{"compound": "surface reaction cyclo[C(CHCH3)CHCHCHCH](ads) → cyclo[C(CHCH2)CHCHCHCH](ads) + H(ads) on Ir(111)", "method": "harmonic transition-state theory on optB88-vdW//rev-vdW-DF2", "remark": "the same calculation in rev-vdW-DF2 missed its lab check on barriers", "log10 k_f(200 °C) in s⁻¹": 5.4, "log10 k_f(300 °C) in s⁻¹": 6.7, "log10 k_f(400 °C) in s⁻¹": 7.6, "log10 k_b (s⁻¹ per site, unit coverages) at 300 °C": 5.7, "log₁₀ of the surface reaction probability per collision from the gas phase at 300 °C": 0.0}
{"compound": "the reaction MeCpH* → (MeCp)* + H* on Ru(0001)", "system": "MeCpH: 1-methylcyclopentadiene", "method": "harmonic transition-state theory on RPBE//rev-vdW-DF2", "log10 k_f(200 °C) in s⁻¹": 11.2, "log10 k_f(300 °C) in s⁻¹": 11.6, "log10 k_f(400 °C) in s⁻¹": 11.9, "log10 k_b (s⁻¹ per site, unit coverages) at 300 °C": 4.9, "log₁₀ of the surface reaction probability per collision from the gas phase at 300 °C": -1.1}
{"compound": "surface reaction IrH(ads) + H(ads) → Ir(ads) + H2(ads) on IrAl(110), Al/Ir-terminated", "method": "harmonic transition-state theory on RPBE//rev-vdW-DF2", "remark": "no saddle was found on the path", "log10 k_fwd (s⁻¹ per site, unit coverages) at 200 °C": 5.7, "log10 k_fwd (s⁻¹ per site, unit coverages) at 300 °C": 7.6, "log10 k_fwd (s⁻¹ per site, unit coverages) at 400 °C": 8.9, "log10 k_b (s⁻¹ per site, unit coverages) at 300 °C": 13.1}
{"compound": "the reaction MoF5* + SiH3* → MoF4* + SiH3F* on Si-terminated Mo3Si(110)", "method": "harmonic transition-state theory on r2SCAN+rVV10//rev-vdW-DF2", "remark": "the same calculation in rev-vdW-DF2 missed its lab check on barriers", "log10 k_fwd (s⁻¹ per site, unit coverages) at 200 °C": 6.9, "log10 k_fwd (s⁻¹ per site, unit coverages) at 300 °C": 7.9, "log10 k_fwd (s⁻¹ per site, unit coverages) at 400 °C": 8.6}
{"compound": "Langmuir–Hinshelwood step Al(CH3)(a) + H(a) → Al(a) + CH4(a) on the (111) face of Rh", "method": "harmonic transition-state theory on RPBE//rev-vdW-DF2", "log10 k_fwd (s⁻¹ per site, unit coverages) at 200 °C": -5.6, "log10 k_fwd (s⁻¹ per site, unit coverages) at 300 °C": -2.4, "log10 k_fwd (s⁻¹ per site, unit coverages) at 400 °C": -0.2, "log10 k_b (s⁻¹ per site, unit coverages) at 300 °C": 2.3}
{"compound": "the reaction CH2OH* → CH2* + OH* on Co(0001)", "method": "harmonic transition-state theory on RPBE//rev-vdW-DF2", "log10 k_f(200 °C) in s⁻¹": 7.7, "log10 k_f(300 °C) in s⁻¹": 8.7, "log10 k_f(400 °C) in s⁻¹": 9.4, "log10 k_b (s⁻¹ per site, unit coverages) at 300 °C": 1.6}
{"compound": "CH2C(C)CH* + O* → CHC(C)CH* + OH* step on the (111) surface of Mo", "method": "harmonic transition-state theory on RPBE//rev-vdW-DF2", "log10 k_fwd (s⁻¹ per site, unit coverages) at 200 °C": 0.2, "log10 k_fwd (s⁻¹ per site, unit coverages) at 300 °C": 2.5, "log10 k_fwd (s⁻¹ per site, unit coverages) at 400 °C": 4.1, "log10 k_b (s⁻¹ per site, unit coverages) at 300 °C": 4.4}
{"compound": "the reaction Si3H8* → SiH3SiHSiH3* + H* on Si-terminated C49-TiSi2(021) (axes a < c < b)", "method": "harmonic transition-state theory on optB88-vdW//rev-vdW-DF2", "remark": "the same calculation in rev-vdW-DF2 missed its lab check on barriers; an adsorbate has partly split; further bonds break past the saddle", "log10 k_f(200 °C) in s⁻¹": 12.2, "log10 k_f(300 °C) in s⁻¹": 12.2, "log10 k_f(400 °C) in s⁻¹": 12.2}
{"compound": "reaction HCl* → Cl* + H* on Ni/Si-terminated NiSi(111) precovered with 2.6 Si per nm²", "system": "1.16 nm² cell", "method": "harmonic transition-state theory on r2SCAN+rVV10//rev-vdW-DF2", "remark": "the same calculation in rev-vdW-DF2 missed its lab check on clean surfaces' barriers", "log10 k_f(200 °C) in s⁻¹": 10.3, "log10 k_f(300 °C) in s⁻¹": 10.5, "log10 k_f(400 °C) in s⁻¹": 10.7, "log10 k_b (s⁻¹ per site, unit coverages) at 300 °C": -1.5, "log₁₀ of the surface reaction probability per collision from the gas phase at 300 °C": -1.4}
{"compound": "reaction Hf(HN(CH3)2)(N(CH3)2)N* → Hf(N(CH3)2)N* + HN(CH3)2* on Hf/N-terminated HfN(100)", "method": "harmonic transition-state theory on r2SCAN+rVV10//rev-vdW-DF2", "remark": "the same calculation in rev-vdW-DF2 missed its lab check on barriers; the program warned about an electronic state", "log10 k_f(200 °C) in s⁻¹": 5.6, "log10 k_f(300 °C) in s⁻¹": 6.7, "log10 k_f(400 °C) in s⁻¹": 7.4, "log10 k_b (s⁻¹ per site, unit coverages) at 300 °C": 9.0}
{"compound": "dissociation of adsorbed Al(N(CH3)2)(CH3) into adsorbed Al(CH3) and adsorbed N(CH3)2 on Al/Sc-terminated Al3Sc(111)", "method": "harmonic transition-state theory on optB88-vdW//rev-vdW-DF2", "remark": "the same calculation in rev-vdW-DF2 missed its lab check on barriers; the saddle has no imaginary mode on a rigid slab", "log10 k_f(200 °C) in s⁻¹": 5.9, "log10 k_f(300 °C) in s⁻¹": 7.3, "log10 k_f(400 °C) in s⁻¹": 8.2, "log10 k_b (s⁻¹ per site, unit coverages) at 300 °C": 10.2}
{"compound": "SiCl2CH3* dissociation to CH3* + SiCl2* on Si-terminated MoSi2(112) (tetragonal phase)", "method": "harmonic transition-state theory on rev-vdW-DF2", "remark": "this method missed its lab check on barriers; only an estimate, as no saddle converged", "log10 k_f(200 °C) in s⁻¹": 2.0, "log10 k_f(300 °C) in s⁻¹": 3.8, "log10 k_f(400 °C) in s⁻¹": 5.0, "log10 k_b (s⁻¹ per site, unit coverages) at 300 °C": 2.6}
{"compound": "the reaction CCCC* → CCC* + C* on Al-terminated Al3Ta(110)", "method": "harmonic transition-state theory on rev-vdW-DF2", "remark": "this method missed its lab check on barriers", "log10 k_f(200 °C) in s⁻¹": -2.3, "log10 k_f(300 °C) in s⁻¹": 0.5, "log10 k_f(400 °C) in s⁻¹": 2.5, "log10 k_b (s⁻¹ per site, unit coverages) at 300 °C": -4.1}
{"compound": "reaction Ru(Me-amd)* + H* → Ru* + HMe-amd* on Al-terminated RuAl(100)", "system": "HMe-amd: N,N'-dimethylacetamidine, Me-amd: N,N'-dimethylacetamidinate", "method": "harmonic transition-state theory on RPBE//rev-vdW-DF2", "remark": "the saddle is only one stage's, and another may be higher; a lower path, on which other bonds change too, may exist; DFT didn't follow the whole path", "log10 k_fwd (s⁻¹ per site, unit coverages) at 200 °C": -2.2, "log10 k_fwd (s⁻¹ per site, unit coverages) at 300 °C": 0.3, "log10 k_fwd (s⁻¹ per site, unit coverages) at 400 °C": 2.2, "log10 k_b (s⁻¹ per site, unit coverages) at 300 °C": 1.3}
{"compound": "Al(CH3)2Cl2* + Ti(CH3)Cl2* ⟶ Ti(CH3)2Cl2* + Al(CH3)Cl2* step at the Al-terminated γ-TiAl (110) slab", "method": "harmonic transition-state theory on optB88-vdW//rev-vdW-DF2", "remark": "the same calculation in rev-vdW-DF2 missed its lab check on barriers; only an estimate, as no saddle converged", "log10 k_fwd (s⁻¹ per site, unit coverages) at 200 °C": 3.2, "log10 k_fwd (s⁻¹ per site, unit coverages) at 300 °C": 4.6, "log10 k_fwd (s⁻¹ per site, unit coverages) at 400 °C": 5.6, "log10 k_b (s⁻¹ per site, unit coverages) at 300 °C": 1.9}
{"compound": "the reaction CH3NH2* → CH2NH2* + H* on Co/Si-terminated CoSi(100)", "method": "harmonic transition-state theory on RPBE//rev-vdW-DF2", "log10 k_f(200 °C) in s⁻¹": 0.5, "log10 k_f(300 °C) in s⁻¹": 2.5, "log10 k_f(400 °C) in s⁻¹": 3.9, "log10 k_b (s⁻¹ per site, unit coverages) at 300 °C": 7.2, "log₁₀ of the surface reaction probability per collision from the gas phase at 300 °C": -7.9}
{"compound": "Mo(HCl)(NH2)Cl2_ads → Mo(NH2)Cl2_ads + HCl_ads on Mo2N(001) (β phase, Mo/N surface termination)", "method": "harmonic transition-state theory on rev-vdW-DF2", "remark": "this method missed its lab check on barriers; the barrier may be far too high, as the path may not begin at the reactant's lowest pose; further bonds break past the saddle", "log10 k_f(200 °C) in s⁻¹": 6.5, "log10 k_f(300 °C) in s⁻¹": 7.6, "log10 k_f(400 °C) in s⁻¹": 8.3, "log10 k_b (s⁻¹ per site, unit coverages) at 300 °C": 7.6}